{"compound": "Ca4Al6O12Te", "space_group": "#217", "method": "TDDFT on the F centre (PBE0, in an embedded cluster)", "mean F-center absorption energy (TDDFT) [eV]": 2.42, "TDDFT transition energy of the lowest F-center sub-band [eV]": 2.417, "energy splitting ΔE of the F center's optical absorption band in TDDFT [eV]": 0.00}